DFT results

MoRu2Al (P4/mmm); PET-OMat-S (machine-learned potential); minimum optical phonon frequency ω_min at the Γ point (imaginary modes negative) 171.9 cm⁻¹
TiMnSb(001) surface (P4/nmm), 18.1 Å thick; r2SCAN; electronic DOS in a window of about ±0.2 eV centered on the Fermi energy 0.434 states/eV per atom
MgPb4Se5 (C2/m); LDA; calculated E_g (direct) 0.718 eV
LiCu2AgCl4 (I-4); PET-OMAD-S (machine-learned potential); compression modulus 41 GPa
MgC2 (magnesium acetylide), (110)-oriented film, ~14 Å thick, outermost C replaced by Ge; WC; calculated E_g (direct) 1.956 eV
MgZnSi2O6(001) surface (C2/c), 9.9 Å thick; HSE06; calculated E_g (direct) 4.366 eV
TlAsTe2 (R-3m); SevenNet-l3i5 (machine-learned potential); average volume per atom 32 Å³ per atom
Zr2Ni2Sb (P4/mbm), (100) surface, 10.2 Å film; PBEsol; surface energy per unit area 1.9 J/m²